## amorphous N-Si (42.9 at.% Si, balance N), Bi-for-Si substitution (BiSi), averaged over sites
hybrid DFT (HSE06) results
remark: this method missed its lab check in oxides; a learned potential made the glass; only 3 of 6 sites gave a value
vertical charge transition level above the VBM, charge 0 to +1: 0.18 eV
0 → +1 charge transition level below the conduction band bottom, atoms fixed in the relaxed structure of charge state 0: 4.01 eV

## amorphous Al2O3, Ga on Al's site, mean over sites
hybrid DFT (HSE06) results
remark: this method missed its lab check; a learned potential made the glass
vertical charge transition level above the VBM, charge +1 to 0: 2.39 eV
+1 → 0 charge transition level below the conduction band bottom, atoms fixed in the relaxed structure of charge state +1: 3.16 eV
vertical charge transition level above the VBM, charge -1 to 0: 3.17 eV
-1 → 0 charge transition level below the conduction band bottom, atoms fixed in the relaxed structure of charge state -1: 2.29 eV
vertical charge transition level above the VBM, charge -2 to -1: 2.29 eV
-2 → -1 charge transition level below the conduction band bottom, atoms fixed in the relaxed structure of charge state -2: 3.17 eV